First-principles data

Compound  Space group  Method  Volume per atom [Å³/atom]
Pb2TiS3Se3  P3m1  r2SCAN+D3(BJ)  24.2
MgSnF6  Fm-3m  HSE06  15.4
Zn3CdS4  P-43m  r2SCAN+D4  20.7
WInO4  Cmmm  TPSS  12.4